Calculated properties

TiRu₃Al₂ (P3̄m1, trigonal) by PBEsol -> elastic constant C33 389.8 GPa, elastic constant C44 105.8 GPa, direction-averaged Drude plasma frequency 4.529 eV, bare in-plane plasma frequency ωp,ab 4.681 eV, c-axis Drude plasma frequency 4.208 eV, ρ0λ averaged over transport directions 10.61 10⁻¹⁶ Ω m²